With PBEsol, we obtain for a Cl-for-Si substitution in osmium monosilicide (space group Pm-3m, No. 221) (remark: not checked against measurements) a relative formation energy of Cl (most stable site = 0) under extreme Os-rich conditions, at which a native defect forms at no energy cost of 0.00 eV, a relative formation energy of Cl (most stable site = 0) under extreme Si-rich conditions, at which a native defect forms at no energy cost of 1.98 eV and a defect formation energy relative to the lowest-energy Cl site, with chemical potentials halfway between their extremes of 0.00 eV.

Calculations on interstitial Cl in CaSi (space group Cmcm) with RPBE (remark: not checked against measurements) yield a relative formation energy of Cl (most stable site = 0) under extreme Ca-rich conditions, at which a native defect forms at no energy cost of 2.20 eV, a relative formation energy of Cl (most stable site = 0) under extreme Si-rich conditions, at which a native defect forms at no energy cost of 0.69 eV and a defect formation energy relative to the lowest-energy Cl site, with chemical potentials halfway between their extremes of 1.09 eV.

Calculations on interstitial Cl in Cu3Al (space group Pmmn, No. 59) (axes labelled so that a is shorter than b) with PBEsol (remark: not checked against measurements; a host atom left its site as it relaxed; may not be converged with the cell's size) yield a relative formation energy of Cl (most stable site = 0) under extreme Cu-rich conditions, at which a native defect forms at no energy cost of 2.21 eV, a relative formation energy of Cl (most stable site = 0) under extreme Al-rich conditions, at which a native defect forms at no energy cost of 2.05 eV and a defect formation energy relative to the lowest-energy Cl site, with chemical potentials halfway between their extremes of 1.95 eV.

With PBEsol, we obtain for a Cl-for-Al substitution in nickel monoaluminide (space group Pm-3m, No. 221) (remark: not checked against measurements) a relative formation energy of Cl (most stable site = 0) under extreme Ni-rich conditions, at which a native defect forms at no energy cost of 0.00 eV, a relative formation energy of Cl (most stable site = 0) under extreme Al-rich conditions, at which a native defect forms at no energy cost of 1.25 eV and a defect formation energy relative to the lowest-energy Cl site, with chemical potentials halfway between their extremes of 0.26 eV.

Calculations on off-center Cl_Mo in pentamolybdenum trisilicide (space group I4/mcm, No. 140) (Wyckoff position 4b (Mo)) with RPBE (remark: not checked against measurements) yield a relative formation energy of Cl (most stable site = 0) under extreme Mo-rich conditions, at which a native defect forms at no energy cost of 0.97 eV, a relative formation energy of Cl (most stable site = 0) under extreme Si-rich conditions, at which a native defect forms at no energy cost of 0.00 eV and a defect formation energy relative to the lowest-energy Cl site, with chemical potentials halfway between their extremes of 0.00 eV.

With RPBE, we obtain for a Cl-for-Si substitution in rhodium monosilicide (space group Pnma, No. 62) (remark: not checked against measurements) a relative formation energy of Cl (most stable site = 0) under extreme Rh-rich conditions, at which a native defect forms at no energy cost of 0.00 eV, a relative formation energy of Cl (most stable site = 0) under extreme Si-rich conditions, at which a native defect forms at no energy cost of 1.68 eV and a defect formation energy relative to the lowest-energy Cl site, with chemical potentials halfway between their extremes of 0.00 eV.

Calculations on Cl on Au's site in AuAl2 (space group Fm-3m) with PBEsol (remark: not checked against measurements) yield a relative formation energy of Cl (most stable site = 0) under extreme Au-rich conditions, at which a native defect forms at no energy cost of 1.38 eV, a relative formation energy of Cl (most stable site = 0) under extreme Al-rich conditions, at which a native defect forms at no energy cost of 0.00 eV and a defect formation energy relative to the lowest-energy Cl site, with chemical potentials halfway between their extremes of 0.07 eV.

Calculations on off-center Cl on Al's site in Al3Ta (space group I4/mmm) (the 4d Al site, D022 structure) with r2SCAN (remark: not checked against measurements) yield a relative formation energy of Cl (most stable site = 0) under extreme Al-rich conditions, at which a native defect forms at no energy cost of 3.22 eV, a relative formation energy of Cl (most stable site = 0) under extreme Ta-rich conditions, at which a native defect forms at no energy cost of 0.24 eV and a defect formation energy relative to the lowest-energy Cl site, with chemical potentials halfway between their extremes of 1.57 eV.

Calculations on a Cl-for-Al substitution in Al3Y (space group P6_3/mmc, No. 194) with r2SCAN (remark: not checked against measurements) yield a relative formation energy of Cl (most stable site = 0) under extreme Al-rich conditions, at which a native defect forms at no energy cost of 0.29 eV, a relative formation energy of Cl (most stable site = 0) under extreme Y-rich conditions, at which a native defect forms at no energy cost of 0.00 eV and a defect formation energy relative to the lowest-energy Cl site, with chemical potentials halfway between their extremes of 0.00 eV.

Calculations on interstitial Cl in Zr3Al (space group Pm-3m, No. 221) with PBEsol (remark: not checked against measurements) yield a relative formation energy of Cl (most stable site = 0) under extreme Zr-rich conditions, at which a native defect forms at no energy cost of 0.83 eV, a relative formation energy of Cl (most stable site = 0) under extreme Al-rich conditions, at which a native defect forms at no energy cost of 0.56 eV and a defect formation energy relative to the lowest-energy Cl site, with chemical potentials halfway between their extremes of 0.34 eV.

With PBEsol, we obtain for a Cl substitutional in iridium (space group Fm-3m, No. 225) (remark: not checked against measurements; may not be converged with the cell's size) a ΔE_f relative to the most stable Cl site of 0.00 eV.

Calculations on off-center Cl on Cu's site in CuAl (space group C2/m) (the 4i Cu site whose nearest neighbor is Al at 2.38 Å, cell with β = 125°) with r2SCAN (remark: not checked against measurements; a host atom left its site as it relaxed) yield a relative formation energy of Cl (most stable site = 0) under extreme Cu-rich conditions, at which a native defect forms at no energy cost of 0.29 eV, a relative formation energy of Cl (most stable site = 0) under extreme Al-rich conditions, at which a native defect forms at no energy cost of 0.00 eV and a defect formation energy relative to the lowest-energy Cl site, with chemical potentials halfway between their extremes of 0.00 eV.

With PBEsol, we obtain for a Cl-for-Al substitution in Ru2Al3 (space group I4/mmm, No. 139) (Al 4e site) (remark: not checked against measurements) a relative formation energy of Cl (most stable site = 0) under extreme Ru-rich conditions, at which a native defect forms at no energy cost of 0.00 eV, a relative formation energy of Cl (most stable site = 0) under extreme Al-rich conditions, at which a native defect forms at no energy cost of 0.15 eV and a defect formation energy relative to the lowest-energy Cl site, with chemical potentials halfway between their extremes of 0.00 eV.

With RPBE, we obtain for off-center Cl_Ni in Ni2Al3 (space group P-3m1, No. 164) (remark: not checked against measurements) a relative formation energy of Cl (most stable site = 0) under extreme Ni-rich conditions, at which a native defect forms at no energy cost of 0.00 eV, a relative formation energy of Cl (most stable site = 0) under extreme Al-rich conditions, at which a native defect forms at no energy cost of 0.00 eV and a defect formation energy relative to the lowest-energy Cl site, with chemical potentials halfway between their extremes of 0.00 eV.

Calculations on a Cl-for-Ru substitution in ruthenium monoaluminide (space group Pm-3m, No. 221) with r2SCAN (remark: not checked against measurements) yield a relative formation energy of Cl (most stable site = 0) under extreme Ru-rich conditions, at which a native defect forms at no energy cost of 0.30 eV, a relative formation energy of Cl (most stable site = 0) under extreme Al-rich conditions, at which a native defect forms at no energy cost of 0.00 eV and a defect formation energy relative to the lowest-energy Cl site, with chemical potentials halfway between their extremes of 0.00 eV.

With RPBE, we obtain for off-center Cl_Pd in PdAl (space group P2_13, No. 198) (remark: not checked against measurements) a relative formation energy of Cl (most stable site = 0) under extreme Pd-rich conditions, at which a native defect forms at no energy cost of 1.57 eV, a relative formation energy of Cl (most stable site = 0) under extreme Al-rich conditions, at which a native defect forms at no energy cost of 0.00 eV and a defect formation energy relative to the lowest-energy Cl site, with chemical potentials halfway between their extremes of 0.12 eV.

With r2SCAN, we obtain for off-center Cl_Ti in titanium disilicide (space group Fddd, No. 70) (a < b < c) (remark: not checked against measurements) a relative formation energy of Cl (most stable site = 0) under extreme Ti-rich conditions, at which a native defect forms at no energy cost of 5.27 eV, a relative formation energy of Cl (most stable site = 0) under extreme Si-rich conditions, at which a native defect forms at no energy cost of 0.00 eV and a defect formation energy relative to the lowest-energy Cl site, with chemical potentials halfway between their extremes of 2.53 eV.

With PBEsol, we obtain for off-center Cl on the Al site in Al3Pd2 (space group P-3m1, #164) (Al sublattice, 2d sites) (remark: not checked against measurements) a relative formation energy of Cl (most stable site = 0) under extreme Pd-rich conditions, at which a native defect forms at no energy cost of 0.70 eV, a relative formation energy of Cl (most stable site = 0) under extreme Al-rich conditions, at which a native defect forms at no energy cost of 2.11 eV and a defect formation energy relative to the lowest-energy Cl site, with chemical potentials halfway between their extremes of 1.36 eV.

Calculations on Cl on Ni's site in Ni2Si (space group Pnma) (the 4c Ni site whose nearest neighbor is Si at 2.29 Å) with r2SCAN (remark: not checked against measurements) yield a relative formation energy of Cl (most stable site = 0) under extreme Ni-rich conditions, at which a native defect forms at no energy cost of 2.86 eV, a relative formation energy of Cl (most stable site = 0) under extreme Si-rich conditions, at which a native defect forms at no energy cost of 0.08 eV and a defect formation energy relative to the lowest-energy Cl site, with chemical potentials halfway between their extremes of 1.19 eV.

With r2SCAN, we obtain for off-center Cl_Co in cobalt monosilicide (space group P2_13, No. 198) (remark: not checked against measurements) a relative formation energy of Cl (most stable site = 0) under extreme Co-rich conditions, at which a native defect forms at no energy cost of 3.49 eV, a relative formation energy of Cl (most stable site = 0) under extreme Si-rich conditions, at which a native defect forms at no energy cost of 0.14 eV and a defect formation energy relative to the lowest-energy Cl site, with chemical potentials halfway between their extremes of 1.81 eV.

With r2SCAN, we obtain for a Cl-for-Al substitution in titanium trialuminide (space group I4/mmm, No. 139) (2b sublattice of Al, Strukturbericht D0_22) (remark: not checked against measurements) a relative formation energy of Cl (most stable site = 0) under extreme Al-rich conditions, at which a native defect forms at no energy cost of 0.40 eV, a relative formation energy of Cl (most stable site = 0) under extreme Ti-rich conditions, at which a native defect forms at no energy cost of 0.00 eV and a defect formation energy relative to the lowest-energy Cl site, with chemical potentials halfway between their extremes of 0.00 eV.

Calculations on interstitial Cl in lanthanum disilicide (space group I4_1/amd, No. 141) with r2SCAN (remark: not checked against measurements) yield a relative formation energy of Cl (most stable site = 0) under extreme La-rich conditions, at which a native defect forms at no energy cost of 1.51 eV, a relative formation energy of Cl (most stable site = 0) under extreme Si-rich conditions, at which a native defect forms at no energy cost of 1.45 eV and a defect formation energy relative to the lowest-energy Cl site, with chemical potentials halfway between their extremes of 0.93 eV.

With PBEsol, we obtain for interstitial Cl in tungsten silicide (space group I4/mmm, No. 139) (remark: not checked against measurements; may not be converged with the cell's size) a relative formation energy of Cl (most stable site = 0) under extreme W-rich conditions, at which a native defect forms at no energy cost of 6.09 eV, a relative formation energy of Cl (most stable site = 0) under extreme Si-rich conditions, at which a native defect forms at no energy cost of 5.69 eV and a defect formation energy relative to the lowest-energy Cl site, with chemical potentials halfway between their extremes of 4.77 eV.

Calculations on interstitial Cl in pentatungsten trisilicide (space group I4/mcm, No. 140) with RPBE (remark: not checked against measurements; a host atom left its site as it relaxed) yield a relative formation energy of Cl (most stable site = 0) under extreme W-rich conditions, at which a native defect forms at no energy cost of 3.20 eV, a relative formation energy of Cl (most stable site = 0) under extreme Si-rich conditions, at which a native defect forms at no energy cost of 3.68 eV and a defect formation energy relative to the lowest-energy Cl site, with chemical potentials halfway between their extremes of 3.41 eV.